Calculated properties

Crystal; Symmetry; Functional; Remark; Result
BaNi3Zn2; P6/mmm; TM; -; volume 15.9 Å³ per atom
MgCd4Te3S2; Cm; PET-OMat-S (machine-learned potential); -; volume 31.5 Å³ per atom
Br6 Mn1 Pt1; R-3, rhombohedral; r2SCAN+rVV10; doubtful; hole mass (harmonic mean over directions) 2.281 m_e
Hg2 S1 Se1; P-4m2, tetragonal; DFT (PBEsol); -; "density 7.809 g/cm³; mean distance to the nearest neighbour 2.584 Å; mean distance from Se to its 4 nearest neighbours 2.650 Å; mean distance from S to its 4 nearest neighbours 2.563 Å"